Calculated properties

HSE06 + SOC run on monoclinic SrP3 (space group C2/m) finished: undoped electrical conductivity over relaxation time at 600 K = 0.00076 ×10¹⁸ per Ω m s, undoped electrical conductivity over relaxation time at 900 K = 0.030 ×10¹⁸ per Ω m s
r2SCAN run on Hg3BeTe4 (space group I-42m) finished: r2SCAN+rVV10 band gap at 300 K = 0.48 eV
r2SCAN run on HfTa3C4 (space group Pm-3m) finished: pressure coefficient of the highest-frequency mode = 2.7 cm-1/GPa, mode Grüneisen parameter γ(ω_max) = 1.30, lowest Grüneisen parameter among modes from 50 cm-1 upward = 1.3, bulk modulus (K) = 315 GPa
r2SCAN run on triclinic AlVO4 (space group P-1) finished: root mean square displacement (RMSD) of O along the crystallographic a axis at 298 K = 0.085 Å, root-mean-square displacement of oxygen atoms along b at 298 K = 0.087 Å, rms displacement of O along c at 298 K = 0.089 Å